DFT results

Calculations on C₁₀H₁₃N₂O₇Re [P1̄] with r2SCAN+SOC yield a magnitude of the valence-band spin splitting of 0.00 meV, a spin-splitting parameter α of the valence band of 0.00 eV Å, a CB spin splitting of 0.00 meV and a SOC-induced spin-splitting parameter α (conduction band) of 0.00 eV Å.
Calculations on K3 Pa1 S6 Sn2 [C2/m] with r2SCAN+SOC yield a magnitude of the valence-band spin splitting of 0.00 meV, a spin-splitting parameter α of the valence band of 0.00 eV Å, a CB spin splitting of 0.00 meV and a SOC-induced spin-splitting parameter α (conduction band) of 0.00 eV Å.
With r2SCAN+SOC, we obtain for AgHgPO4 [Fdd2] a magnitude of the valence-band spin splitting of 17 meV, a CB spin splitting of 0.00 meV and a SOC-induced spin-splitting parameter α (conduction band) of 0.09 eV Å.
With r2SCAN+SOC, we obtain for CeNF [P4/nmm] a magnitude of the valence-band spin splitting of 0.00 meV, a spin-splitting parameter α of the valence band of 0.00 eV Å, a CB spin splitting of 0.00 meV and a SOC-induced spin-splitting parameter α (conduction band) of 0.00 eV Å.
With r2SCAN+SOC, we obtain for CdCrO₄ (cadmium chromate) [C2/m] a magnitude of the valence-band spin splitting of 0.00 meV, a spin-splitting parameter α of the valence band of 0.00 eV Å, a CB spin splitting of 0.00 meV and a SOC-induced spin-splitting parameter α (conduction band) of 0.00 eV Å.
With r2SCAN+SOC, we obtain for SrP3N6H [P21/c] a magnitude of the valence-band spin splitting of 0.00 meV, a spin-splitting parameter α of the valence band of 0.00 eV Å, a CB spin splitting of 0.00 meV and a SOC-induced spin-splitting parameter α (conduction band) of 0.00 eV Å.
With r2SCAN+SOC, we obtain for C₃₀H₃₀O₄ [P1̄] a magnitude of the valence-band spin splitting of 0.00 meV, a spin-splitting parameter α of the valence band of 0.00 eV Å, a CB spin splitting of 0.00 meV and a SOC-induced spin-splitting parameter α (conduction band) of 0.00 eV Å.
Calculations on Cd1 Cl4 Pb1 [C2/m] with r2SCAN+SOC yield a magnitude of the valence-band spin splitting of 0.00 meV, a spin-splitting parameter α of the valence band of 0.00 eV Å, a CB spin splitting of 0.00 meV and a SOC-induced spin-splitting parameter α (conduction band) of 0.00 eV Å.
Calculations on In2 S6 Zn3 [P3m1] with r2SCAN+SOC yield a magnitude of the valence-band spin splitting of 0.00 meV, a CB spin splitting of 0.00 meV and a SOC-induced spin-splitting parameter α (conduction band) of 0.10 eV Å.
Calculations on F7 In3 Se1 [P3m1] with r2SCAN+SOC yield a magnitude of the valence-band spin splitting of 0.00 meV, a CB spin splitting of 0.00 meV and a SOC-induced spin-splitting parameter α (conduction band) of 0.11 eV Å.
Calculations on Ce1 Mg2 N4 Ti1 [Pmn2₁] with r2SCAN+SOC yield a magnitude of the valence-band spin splitting of 0.00 meV and a CB spin splitting of 2 meV.
With r2SCAN+SOC, we obtain for Cd1 Mg14 O16 Zn1 [Pmmm] a magnitude of the valence-band spin splitting of 0.00 meV, a spin-splitting parameter α of the valence band of 0.00 eV Å, a CB spin splitting of 0.00 meV and a SOC-induced spin-splitting parameter α (conduction band) of 0.00 eV Å.
With r2SCAN+SOC, we obtain for Li2TlTaS4 [I-42m] a magnitude of the valence-band spin splitting of 0.00 meV, a spin-splitting parameter α of the valence band of 0.06 eV Å, a CB spin splitting of 41 meV and a SOC-induced spin-splitting parameter α (conduction band) of 0.29 eV Å.
With r2SCAN+SOC, we obtain for Bi1 Na1 S3 Sn1 [P2₁/m] a magnitude of the valence-band spin splitting of 0.00 meV, a spin-splitting parameter α of the valence band of 0.00 eV Å, a CB spin splitting of 0.00 meV and a SOC-induced spin-splitting parameter α (conduction band) of 0.00 eV Å.
With r2SCAN+SOC, we obtain for Ba4 C2 Cu1 Li1 O10 [I4̄2m] a magnitude of the valence-band spin splitting of 0.00 meV and a CB spin splitting of 0.00 meV.
Calculations on P15 Rb1 [P1̄] with r2SCAN+SOC yield a magnitude of the valence-band spin splitting of 0.00 meV, a spin-splitting parameter α of the valence band of 0.00 eV Å, a CB spin splitting of 0.00 meV and a SOC-induced spin-splitting parameter α (conduction band) of 0.00 eV Å.
Calculations on La2 N7 P3 [C2/c] with r2SCAN+SOC yield a magnitude of the valence-band spin splitting of 0.00 meV, a spin-splitting parameter α of the valence band of 0.00 eV Å, a CB spin splitting of 0.00 meV and a SOC-induced spin-splitting parameter α (conduction band) of 0.00 eV Å.
Calculations on Ag2 Se4 Sn1 Sr1 [I222] with r2SCAN+SOC yield a magnitude of the valence-band spin splitting of 0.00 meV, a spin-splitting parameter α of the valence band of 0.06 eV Å, a CB spin splitting of 0.00 meV and a SOC-induced spin-splitting parameter α (conduction band) of 0.06 eV Å.
Calculations on C₁₇H₁₉IN₂O [P1̄] with r2SCAN+SOC yield a magnitude of the valence-band spin splitting of 0.00 meV, a spin-splitting parameter α of the valence band of 0.00 eV Å, a CB spin splitting of 0.00 meV and a SOC-induced spin-splitting parameter α (conduction band) of 0.00 eV Å.
Calculations on Cl5 O1 Rb2 Tc1 [I4mm] with r2SCAN+SOC yield a magnitude of the valence-band spin splitting of 0.00 meV and a CB spin splitting of 0.00 meV.
Calculations on As1 Bi3 O7 [P1̄] with r2SCAN+SOC yield a magnitude of the valence-band spin splitting of 0.00 meV, a spin-splitting parameter α of the valence band of 0.00 eV Å, a CB spin splitting of 0.00 meV and a SOC-induced spin-splitting parameter α (conduction band) of 0.00 eV Å.
With r2SCAN+SOC, we obtain for O8 P2 Pb1 Th1 [P1̄] a magnitude of the valence-band spin splitting of 0.00 meV, a spin-splitting parameter α of the valence band of 0.00 eV Å, a CB spin splitting of 0.00 meV and a SOC-induced spin-splitting parameter α (conduction band) of 0.00 eV Å.
With r2SCAN+SOC, we obtain for H1 Se2 Y1 [Pmn2₁] a magnitude of the valence-band spin splitting of 0.00 meV and a CB spin splitting of 1 meV.
Calculations on H4 K1 Rb1 Sr1 [I4mm] with r2SCAN+SOC yield a magnitude of the valence-band spin splitting of 5 meV and a CB spin splitting of 0.00 meV.
With r2SCAN+SOC, we obtain for Be1 Cl3 Cs1 [C2/m] a magnitude of the valence-band spin splitting of 0.00 meV, a spin-splitting parameter α of the valence band of 0.00 eV Å, a CB spin splitting of 0.00 meV and a SOC-induced spin-splitting parameter α (conduction band) of 0.00 eV Å.
With r2SCAN+SOC, we obtain for Cl9 Hg1 Mg2 Rb3 [P3̄m1] a magnitude of the valence-band spin splitting of 0.00 meV, a spin-splitting parameter α of the valence band of 0.00 eV Å, a CB spin splitting of 0.00 meV and a SOC-induced spin-splitting parameter α (conduction band) of 0.00 eV Å.
With r2SCAN+SOC, we obtain for Br1 Cl1 H1 La1 [R3m] a magnitude of the valence-band spin splitting of 130 meV and a CB spin splitting of 14 meV.
With r2SCAN+SOC, we obtain for Al2S3 [Fddd] a magnitude of the valence-band spin splitting of 0.00 meV, a spin-splitting parameter α of the valence band of 0.00 eV Å, a CB spin splitting of 0.00 meV and a SOC-induced spin-splitting parameter α (conduction band) of 0.00 eV Å.
Calculations on stillwellite-type strontium boroarsenate with r2SCAN+SOC yield a magnitude of the valence-band spin splitting of 0.00 meV and a CB spin splitting of 0.00 meV.
With r2SCAN+SOC, we obtain for Rh1 Sb1 Se1 [Pca2₁] a magnitude of the valence-band spin splitting of 34 meV and a CB spin splitting of 2 meV.
With r2SCAN+SOC, we obtain for Ce2Te4O11Cl2 [P-1] a magnitude of the valence-band spin splitting of 0.00 meV, a spin-splitting parameter α of the valence band of 0.00 eV Å, a CB spin splitting of 0.00 meV and a SOC-induced spin-splitting parameter α (conduction band) of 0.00 eV Å.
With r2SCAN+SOC, we obtain for Cs1 H3 Li2 S3 [P2₁/m] a magnitude of the valence-band spin splitting of 0.00 meV, a spin-splitting parameter α of the valence band of 0.00 eV Å, a CB spin splitting of 0.00 meV and a SOC-induced spin-splitting parameter α (conduction band) of 0.00 eV Å.